[r2SCAN] Mo2BC (Cmcm), N substituting for C, 1 in 8: density of states within about 0.4 eV of the Fermi level = 0.381 states/eV per atom
[r²SCAN-L] trigonal Pt4Se7Te (#156), Cl substitutional on Se (ClSe) (site 1 of 7), sublattice concentration 1/21: density of states within about 0.4 eV of the Fermi level = 0.307 states/eV per atom
[r2SCAN] trigonal TiMo3S2Se6 (#156), Cr substitutional on Mo (CrMo) (site 2 of 3), sublattice concentration 1/12: density of states within about 0.4 eV of the Fermi level = 0.127 states/eV per atom
[PBEsol] D022 TaAl3, Ru substitutional on Al (RuAl) (site 1 of 2), sublattice concentration 1/27: density of states within about 0.4 eV of the Fermi level = 0.330 states/eV per atom
[PBEsol] CaRh2GeP (I4mm), In substituting for Ge, 11.1% In: density of states within about 0.4 eV of the Fermi level = 0.467 states/eV per atom
[PBEsol] Ca3Pd9B2Ge (P-3m1): density of states within about 0.4 eV of the Fermi level = 0.335 states/eV per atom
[HSE06] Sr2CaPd4Sb3 (P-4m2), neutral Sb vacancy (5-fold site), 30-atom cell: density of states within about 0.4 eV of the Fermi level = 0.345 states/eV per atom
[rev-vdW-DF2] orthorhombic AuAg4In7 (#38), neutral Au-on-In antisite defect (AuIn) (10-fold site), 24-atom supercell: density of states within about 0.4 eV of the Fermi level = 0.370 states/eV per atom
[HSE06] C15 TiCo2, Cu substitutional on Co (CuCo), sublattice concentration 1/16: density of states within about 0.4 eV of the Fermi level = 0.884 states/eV per atom
[LDA] YTiPd6 (Pmm2): density of states within about 0.4 eV of the Fermi level = 0.521 states/eV per atom
[r²SCAN+rVV10] monoclinic Hf3Rh2PdGaAl2 (#8), Mn substitutional on Rh (MnRh), sublattice concentration 1/6: density of states within about 0.4 eV of the Fermi level = 0.464 states/eV per atom
[r2SCAN] cubic Ni (#225), substitutional Rh atom (RhNi), sublattice concentration 1/27: density of states within about 0.4 eV of the Fermi level = 1.170 states/eV per atom, spin polarisation near the Fermi level = -74.79 %, largest spin moment on one atom = 0.855 μB
[r²SCAN+rVV10] 4Hb-TaSe2 (P63/mmc), Ni substituting for Ta (site 2 of 2), 1 in 12 (remark: doubtful: the cells may be in different spin or electronic states, so their differences needn't come from the stated change): density of states within about 0.4 eV of the Fermi level = 0.454 states/eV per atom, spin polarisation near the Fermi level = -5.04 %, net spin moment of the cell = 4.058 μB
[v2-sregTM] rhombohedral In5Al2N3As4 (#160), P substitutional on As (PAs) (site 4 of 4), x_P = 8.33%: density of states within about 0.4 eV of the Fermi level = 0.077 states/eV per atom
[r²SCAN+D3(BJ)] monoclinic Ta2Mo2Se7Te (#6), neutral missing Mo atom (VMo) (next to 5 Se and 1 Te), 24-atom supercell: density of states within about 0.4 eV of the Fermi level = 0.422 states/eV per atom
[r2SCAN] monoclinic HfCr2Al5 (#12): density of states within about 0.4 eV of the Fermi level = 0.586 states/eV per atom
[PBEsol] CaYPd5Ge2 (P4/mmm), neutral H interstitial, 36-atom cell: density of states within about 0.4 eV of the Fermi level = 0.444 states/eV per atom
[PBEsol] trigonal Au7In6Sb2 (#164), neutral missing In atom (VIn) (site 3 of 3), 45-atom supercell: density of states within about 0.4 eV of the Fermi level = 0.382 states/eV per atom
[r2SCAN] tetragonal Rh2PdSn (#139), neutral missing Rh atom (VRh), 32-atom supercell: density of states within about 0.4 eV of the Fermi level = 1.004 states/eV per atom
[PBEsol] tetragonal La2Ni4GeP3 (#115), Si substitutional on Ge (SiGe), sublattice concentration 1/4: density of states within about 0.4 eV of the Fermi level = 0.527 states/eV per atom
[LDA] cubic V3P (#223), neutral missing P atom (Va(P)), 32-atom supercell (remark: doubtful: the average over energy may be far from the value at the Fermi level itself, and can even change the other way): density of states within about 0.4 eV of the Fermi level = 1.022 states/eV per atom
[r²SCAN+SOC] tetragonal PdCuIn4 (#97), neutral N interstitial (N(i)), 24-atom supercell (remark: doubtful): density of states within about 0.4 eV of the Fermi level = 0.321 states/eV per atom
[SCAN+rVV10] triclinic YZr4O9 (#1), S substitutional on O (SO) (site 4 of 9), x_S = 11.1%: density of states within about 0.4 eV of the Fermi level = 0.257 states/eV per atom
[r2SCAN] orthorhombic Hf2ZrNbN4 (#25), neutral missing Nb atom (VNb), 32-atom supercell: density of states within about 0.4 eV of the Fermi level = 0.286 states/eV per atom
[r2SCAN] trigonal AuSnAs (#156): density of states within about 0.4 eV of the Fermi level = 0.462 states/eV per atom
[HSE06] monoclinic La2PSe (#15): density of states within about 0.4 eV of the Fermi level = 0.321 states/eV per atom
[PBEsol] tetragonal IrRhNi2Al4 (#123): density of states within about 0.4 eV of the Fermi level = 0.403 states/eV per atom
[optB86b-vdW] rhombohedral Pt3NiCuAl3 (#146): density of states within about 0.4 eV of the Fermi level = 0.423 states/eV per atom
[r2SCAN] Rh2Pd13 (P-1), Cu substituting for Rh, 1 in 4 (remark: doubtful: the run may have ended in a false, metastable or unconverged electronic or spin state): density of states within about 0.4 eV of the Fermi level = 1.565 states/eV per atom
[SG4] CaLa2Si2 (P4/mbm), Ga substituting for Si, 1 in 12: density of states within about 0.4 eV of the Fermi level = 0.651 states/eV per atom
[BEEF-vdW] tetragonal TiTe (#129), neutral C interstitial (C(i)), 32-atom supercell: density of states within about 0.4 eV of the Fermi level = 0.786 states/eV per atom
[rev-vdW-DF2] monoclinic Zr2Ta3Si4 (#14), neutral missing Ta atom (VTa) (14-fold site), 36-atom supercell: density of states within about 0.4 eV of the Fermi level = 0.364 states/eV per atom